Simulation summary

Formula & Case & Method & Remark & Result \\
\hline
reaction Si2H6* → 2 SiH3* on Si-terminated tetragonal MoSi2(112) precovered with 2.4 (CH3)3CN per nm² & 1.65 nm² cell & rev-vdW-DF2 & this method missed its lab check on clean surfaces' barriers & activation energy from the adsorbed reactant 1.31 eV; activation barrier for the back reaction starting from separately adsorbed products 1.99 eV; transition-state energy referenced to the vapor-phase reactant 0.97 eV \\
O2(ads) → 2 O(ads) on acac-covered Ir(111) (3.1 ligands nm⁻²) & 1.61 nm² cell, acac: acetylacetonate & optB88-vdW//rev-vdW-DF2 & the same calculation in rev-vdW-DF2 missed its lab check on clean surfaces' barriers; the layer rearranges into a lower form than its reference; an adsorbed state may be short-lived; the layer has a lower arrangement that the search missed; counts from the reactant's rearranged layer; the search may have missed a lower arrangement of the layer & activation energy from the adsorbed reactant 0.03 eV \\
elementary step CH2NCCH* → CHCN* + CH2* over Al/Cu-terminated CuAl2(101) (θ phase) & - & r2SCAN+rVV10//rev-vdW-DF2 & the same calculation in rev-vdW-DF2 missed its lab check & activation energy from the adsorbed reactant 1.07 eV; transition-state energy referenced to the vapor-phase reactant -1.93 eV \\
PtCl2(CO)2* ⟶ PtCl(CO)2* + Cl* on a 15.8 nm⁻² Si-precovered, Si-terminated PtSi(011) surface (b < a < c) & 1.58 nm² cell & rev-vdW-DF2 & this method missed its lab check on clean surfaces' barriers; the surface itself rearranges; an adsorbed state may be short-lived; the barrier may be too high, as the path starts above the reactants' lowest state; the saddle has no imaginary mode on a rigid slab; the search may have missed a lower arrangement of the layer; the saddle is mainly another motion than the bond's breaking & activation energy from the adsorbed reactant 0.39 eV \\
cyclo[C(CH2CH3)CH2CH2CH2CH]* → cyclo[C(CH2CH3)CH2CH2CHCH]* + H* on Co/Si-terminated CoSi2(110) & - & RPBE//rev-vdW-DF2 & the reactant is unbound in this method, so this means little & activation energy from the adsorbed reactant 0.83 eV \\
loss of one H atom from adsorbed CH3CH2OH to the Rh(111) surface, leaving CH3CHOH* and H*, at a fluorine precoverage of 9.9 atoms per nm² & 1.01 nm² cell & rev-vdW-DF2 & this method missed its lab check on clean surfaces' barriers & activation energy from the adsorbed reactant 0.93 eV \\
loss of one Br atom from adsorbed MoO2Br2 to the Mo(321) surface, leaving MoO2Br* and Br*, at an aluminum precoverage of 5.4 atoms per nm² & 1.11 nm² cell & optB88-vdW//rev-vdW-DF2 & the same calculation in rev-vdW-DF2 missed its lab check on clean surfaces' barriers; it may split as it lands & activation energy from the adsorbed reactant 0.43 eV \\
the reaction cyclo[C(CH2CH3)(SiI3)CHCHCHCH]* → cyclo[C(CH2CH3)(SiI2)CHCHCHCH]* + I* on Ni/Si-terminated NiSi(010) (axes b < a < c) & - & RPBE//rev-vdW-DF2 & the surface itself rearranges; may include a sideways shift of the top layer, which this method favours; further bonds break past the saddle & activation energy from the adsorbed reactant 0.30 eV \\
reaction Ru(C2H4)Cp(CO)2* → RuCp(CO)2* + C2H4* on Ru(0001) & - & r2SCAN+rVV10//rev-vdW-DF2 & the same calculation in rev-vdW-DF2 missed its lab check; a ligand is bound by another atom than usual; an adsorbate's ring lies on the surface, and has nearly left its metal; the path may rise further; only an estimate, as no saddle converged & activation energy from the adsorbed reactant 0.53 eV \\
C-H bond scission in adsorbed CH to give C* + H* on Si/Ti-terminated Ti5Si3(0001) & - & r2SCAN+rVV10//rev-vdW-DF2 & the same calculation in rev-vdW-DF2 missed its lab check; run without spin, with rev-vdW-DF2's change with spin added; the program warned about an electronic state & activation energy from the adsorbed reactant 0.92 eV \\
reaction Ti(CH3NCH2)(N(CH3)2)3* → Ti(N(CH3)2)3* + CH3NCH2* on Si/Ti-terminated C54-TiSi2(131) (axes a < b < c) & - & RPBE//rev-vdW-DF2 & - & activation energy from the adsorbed reactant 0.25 eV \\
the reaction Ni(iPr-dad)2* → Ni(CH3CH(CH3)NCHCHNC(CH3)CH3)(iPr-dad)* + H* on Al-terminated Ni2Al3(10-11) & iPr-dad: 1,4-diisopropyl-1,4-diazabutadiene & RPBE//rev-vdW-DF2 & a reactant or product has no intact minimum & activation energy from the adsorbed reactant 1.03 eV; transition-state energy referenced to the vapor-phase reactant 0.95 eV \\
decomposition of SiCl3* to SiCl2* + Cl* over silicon-terminated NiSi2(111) with preadsorbed oxygen (7.8 atoms/nm²) & 1.15 nm² cell & optB88-vdW//rev-vdW-DF2 & the same calculation in rev-vdW-DF2 missed its lab check on clean surfaces' barriers; the surface itself rearranges; the layer rearranges into a lower form than its reference; the layer has a lower arrangement that the search missed; counts from the reactant's rearranged layer; the search may have missed a lower arrangement of the layer; may include a further rebuilding of the surface & activation energy from the adsorbed reactant 0.28 eV \\
the reaction Al(CH3CH(CH2)CH3)(EtCp)* → Al(EtCp)* + CH3CH(CH2)CH3* on Al-terminated RuAl(100) & - & optB88-vdW//rev-vdW-DF2 & the same calculation in rev-vdW-DF2 missed its lab check & activation energy from the adsorbed reactant 0.80 eV \\
reaction AlH(CH3)2* → AlH(CH3)* + CH3* on the Al/Ni termination of NiAl(110) precovered by CH3 at 5.3 per nm² & 0.94 nm² cell & r2SCAN+rVV10//rev-vdW-DF2 & the same calculation in rev-vdW-DF2 missed its lab check on clean surfaces' barriers & activation energy from the adsorbed reactant 0.58 eV; activation barrier for the back reaction starting from separately adsorbed products 0.38 eV; transition-state energy referenced to the vapor-phase reactant -1.69 eV; difference in gas-referenced transition-state energy between the covered and clean surfaces (covered − clean) 0.09 eV \\
the reaction Ni(CH3N(CH2)CH2CH(CH3)O)(dmap)* → Ni(dmap)* + CH3N(CH2)CH2CH(CH3)O* on Ni(111) & dmap: 1-dimethylamino-2-propoxide & rev-vdW-DF2 & this method missed its lab check; the barrier may be too low, as DFT didn't follow the whole path & activation energy from the adsorbed reactant 0.74 eV \\
reaction Hf(N(CH3)2)3(NH2)(Cp)* → Hf(N(CH3)2)3(Cp)* + NH2* on Hf/N-terminated HfN(100) & - & optB88-vdW//rev-vdW-DF2 & the same calculation in rev-vdW-DF2 missed its lab check; only an estimate, as no saddle converged & activation energy from the adsorbed reactant 0.88 eV \\
reaction Cu(cyclo[CCHCHCHCH])* → Cu* + cyclo[CCHCHCHCH]* on Al/Cu-terminated η2-CuAl(001) (axes b < c < a) & - & optB88-vdW//rev-vdW-DF2 & the same calculation in rev-vdW-DF2 missed its lab check & activation energy from the adsorbed reactant 0.37 eV \\